We ran HISS+SOC on SrPtNi [Imma] and found that its calculated energy band gap is 0.00 eV.

We ran r2SCAN on HfTi4Se10 [P-3m1] and found that its density of states within about 0.4 eV of the Fermi energy is 0.273 states/eV per atom.

We ran r2SCAN+D3(BJ) on LaH2Br [R-3m] and found that its calculated direct gap E_g,dir is 3.174 eV.

When InCl2Br [C2/m] (+1.5% shear, axes [010] and [001]) is calculated with HSE06+BSE, the binding energy of the lowest Q = 0 exciton is 1.292 eV, the lowest dipole-allowed exciton energy is 3.455 eV and the 589 nm refractive index with excitonic contributions included is 2.013.

When Zr8AlGa [P4/m] is calculated with r2SCAN (remark: without LO-TO splitting), the highest Γ-point phonon frequency is 242 cm-1.

When NbCd3 [Pm-3m] is calculated with LDA, the density of states within about 0.2 eV of the Fermi energy is 0.399 states/eV per atom and the mean magnitude of the group velocity on the Fermi surface is 4.939 10⁵ m/s.

When CdZnTe2 [Pmc21] is calculated with r2SCAN, the lowest optical-branch frequency at the BZ center (negative for an imaginary mode) is 31.28 cm-1, the ε_∞ (isotropic average) is 7.524 and the static refractive index n(0) averaged over directions is 2.743.

When ScSb3Se4Te2 [Pm] is calculated with r2SCAN+D3(BJ), the calculated direct gap E_g,dir is 0.897 eV.

When NbMoSe3Te [P3m1] (under biaxial strain of -3% in the (0001) plane) is calculated with MS1, the density of states within about 0.2 eV of the Fermi energy is 0.577 states/eV per atom.

When PtPdAgIn [Pmmm] is calculated with PBEsol, the speed of sound (shear waves, polycrystal) is 2.169 km s⁻¹ and the θ_D^el is 286.0 K.

We ran PET-OMat-S (machine-learned potential) on MnCo2Pd [P4mm] and found that its bulk elastic modulus is 157 GPa.

When Ta2PtGa3 [R-3m] is calculated with HSE06 (remark: without LO-TO splitting), the highest Γ-point phonon frequency is 349 cm-1.

When SnSiO4 [Cmmm] (uniaxial strain ε = -1% along [001]) is calculated with SCAN, the calculated direct gap E_g,dir is 2.988 eV.

We ran MS2 on InB4N5 [Imm2] and found that its directional harmonic mean hole mass ⟨1/m_h*⟩⁻¹ is 1.012 m₀.

We ran r2SCAN+D3(BJ) on CaSbO2Cl [P21/m] and found that its electron effective mass is 0.83 m₀.

When Ag2ZnGeS2Te2 [Fmm2] (lattice fixed to that of Ag2ZnSnS2Te2) is calculated with HSE06, the calculated direct gap E_g,dir is 0.327 eV.

When CaPdCuGa2 [I-4m2] is calculated with PBEsol, the density of states within about 0.2 eV of the Fermi energy is 0.482 states/eV per atom, the arithmetic mean of the Voigt and Reuss shear moduli is 15.36 GPa, the VRH Young's modulus is 43.11 GPa, the elastic constant C11 is 104.5 GPa, the elastic constant C12 is 44.12 GPa and the elastic constant C13 is 85.32 GPa.

We ran PBEsol+DMFT on gamma'-MoC [P63/mmc] (at 4 GPa) and found that its calculated energy band gap is 0.00 eV. In experiments on MoC (phase not stated) at ambient pressure, the band gap is 0 eV (a metal, no gap).

When Sc3C [P63/mcm] (lattice fixed to that of Sc3O) is calculated with r2SCAN, the mean nearest-neighbour (NN) spacing is 2.229 Å and the average C-site bond length (6 nearest neighbors) is 2.229 Å.

We ran PET-OMat-S (machine-learned potential) on BeCdHgTe3 [P3m1] and found that its heat of formation is -0.24 eV atom⁻¹.

We ran PBEsol+D3 on CsInO2 [R-3m] and found that its lowest optical-branch frequency at the BZ center (negative for an imaginary mode) is 60.05 cm-1.

When Ti2Al [I4/mmm] is calculated with PBEsol, the calculated energy band gap is 0.00 eV.

When In3Al3As3N2Sb [Cm] is calculated with optB88-vdW (remark: doubtful: it includes the strain energy of another functional's geometry), the heat of formation is -0.29 eV atom⁻¹.

We ran r2SCAN on BaCu2O3 [Cmmm] and found that its unit-cell parameter a is 3.986 Å, its b lattice parameter is 11.52 Å, its length of lattice vector c is 3.899 Å, its density ρ is 5.793 g/cm³, its mean nearest-neighbour (NN) spacing is 2.025 Å and its mean interatomic distance between barium and its 8 nearest neighbouring atoms is 2.792 Å.

We ran PBEsol on KGeP [P3m1] and found that its lowest optical-branch frequency at the BZ center (negative for an imaginary mode) is 97.43 cm-1.

When Mn4Rh4Bi3Sb [P-43m] is calculated with PBEsol, the density of states within about 0.4 eV of the Fermi energy is 0.679 states/eV per atom, the degree of spin polarisation around E_F is 9.96 %, the arithmetic mean of the Voigt and Reuss shear moduli is 28.99 GPa, the VRH Young's modulus is 80.24 GPa, the highest Γ-point phonon frequency of the simulation cell is 209.5 cm-1 and the maximum site-projected spin moment is 3.750 μB.

When Nb4MoWC2N4 [Cm] is calculated with WC (remark: doubtful: it includes the strain energy of another functional's geometry), the heat of formation is -0.80 eV atom⁻¹.

We ran PBEsol on Cd7S4Se3 [R3m] (remark: without LO-TO splitting) and found that its highest Γ-point phonon frequency is 289 cm-1.

When Y2IrPdC [P4/mmm] is calculated with PET-OMat-S (machine-learned potential), the lowest optical-branch frequency at the BZ center (negative for an imaginary mode) is 42.61 cm-1.

When InGa3P4 [P3m1] (-3.6% biaxial (10-10) strain at constant perpendicular cell length) is calculated with r2SCAN, the calculated direct gap E_g,dir is 1.063 eV.

When In2BiTe [R-3m] is calculated with LDA, the lowest optical-branch frequency at the BZ center (negative for an imaginary mode) is 71.51 cm-1.

When Ba2LaTaO6 [R-3] is calculated with r2SCAN, the static relative permittivity is 44.7. Experiment gives Ba2LaTaO6 (phase not stated) a static permittivity of 37.1 (ceramic, microwave frequency).